## AgCoCl3 (space group Cmc21)
rVV10 results
remark: not the ground state
softest optical mode frequency at q = 0 (negative if unstable): 19.60 cm^-1

## InGaNAs (space group Pmc21), (110) surface, 6.6 Å film
DFT-r2SCAN results
mean NN distance: 2.078 Å
slab thickness between the outermost nuclei: 5.550 Å
minimum nearest-neighbour distance: 1.835 Å

## WRu2Si (space group P4/mmm), (110) surface, 8.1 Å film
DFT (LDA) results
work function Φ: 4.96 eV

## CaRuB (space group P4/nmm)
DFT-PBEsol results
remark: doubtful
elastic stiffness coefficient c11: 142.4 GPa
elastic stiffness coefficient c12: 38.46 GPa
polycrystalline Poisson's ratio ν (Hill average): 0.205

## Rb2NaAs (space group P63/mmc)
OFR2 results
remark: doubtful: it includes the strain energy of another functional's geometry
formation energy per atom: -0.39 eV per atom

## β-Al2TiO5 (space group Cmcm), Pd substituting for Ti, 1 in 6
GW (G0W0 from r²SCAN) results
calculated largest gap near E_F: 3.591 eV
calculated gap between the highest occupied and lowest unoccupied levels: 3.591 eV

## Ti3Si5C8 (space group Pm), neutral silicon monovacancy (site 5 of 5), 32-atom cell, from the pure elements
MACE-MPA-0+D3(BJ) (machine-learned potential) results
remark: doubtful: the cell, or its vacuum, may be too small for this result
defect formation enthalpy ΔH_f: 5.57 eV

## ScCuZnAl (space group F-43m), Y substituting for Sc, 1 in 8
SOGGA results
DOS within ~0.4 eV of E_F: 0.292 states/eV per atom

## Ag5Se (space group P-62m), (10-10) surface, 13.1 Å film
rMS-RPBEl results
remark: doubtful
DOS within ~0.2 eV of E_F: 0.308 states/eV per atom

## Y2ZnIn, (110) slab, about 10 Å thick, with Sn for the outermost In
DFT-r2SCAN results
DOS within ~0.2 eV of E_F: 0.511 states/eV per atom

## ordered Ba0.5Sr0.5Cd1.5Hg0.5 (space group R3m)
AM05 results
DOS within ~0.4 eV of E_F: 0.691 states/eV per atom

## T′-phase La2CuO4, boron atom occupying a copper lattice site, 1 in 5
DFT-HSE06 results
remark: doubtful: it includes the strain energy of another functional's geometry
energy of substitution: -4.85 eV

## Ti2AgAl3 (space group Amm2), neutral Ag vacancy, 36-atom cell
DFT-r2SCAN results
mean outward displacement of first-shell atoms from the defect site: -0.030 Å
maximum host-atom displacement: 0.118 Å

## ScTi3Co8 (space group R3m)
DFT-HSE06 results
remark: doubtful: a missing or small moment may come from starting with too little spin, or none
DOS within ~0.4 eV of E_F: 0.827 states/eV per atom

## In2GaP2As (space group P-3m1)
DFT-r2SCAN results
calculated E_g: 0.00 eV

## SrMg2PtGa (space group I4mm), (100) surface, 6.6 Å film
r²SCAN+SOC results
remark: doubtful: it includes the strain energy of another functional's geometry
surface energy: 0.94 J/m^2